First-principles data

We ran HSE06 on r²SCAN geometries on a Zn atom (neighbours O at 1.90, 1.91 and 1.98 Å; H at 1.70 Å; nearest metal Ga at 2.94 Å; 1.7 Å from the defect) at an O vacancy holding one H (charge -1; as H on metal; the missing O was bonded to 1 In, 1 Ga and 1 Zn; nearest metals Zn at 2.0 Å, In at 2.1 Å, Ga at 2.2 Å, Ga at 2.6 Å and Ga at 2.9 Å) in a-InGaZnO4 (remark: such values missed their lab check; a learned potential made the glass; it may ionize in a larger cell; metals trap two of the electrons, and in HSE06 such forms are almost never as stable as charge +1; the sign means little, as η is near 1) and found that its QCC C_Q for Zn-67 is 16.0 MHz and its EFG tensor asymmetry is 0.97.